DFT results

Formula & Symmetry & Functional & Remark & Magnetic moment per atom [μB/atom] \\
\hline
MgMnVF6 & P42nm & r²SCAN+U & - & 0.22 \\
tetragonal WRe3Ir2Al4 & P4mm & r²SCAN & - & 0.00 \\
rhombohedral Al2O3 & R3m & HSE06 & - & 0.00 \\
tetragonal BaGa4 & I4/mmm & optB86b-vdW & - & 0.00 \\
trigonal HfTa4WN6 & P3 & r²SCAN & - & 0.00 \\
monoclinic Li3Mn3Sb2 & Cm & r²SCAN & - & 0.00 \\
Hg2Ta3Se6 & R3m & r²SCAN+rVV10 & the magnetic order is undecided & 0.20 \\
rhombohedral Al2Ge4O9 & R3 & HSE06 & - & 0.00 \\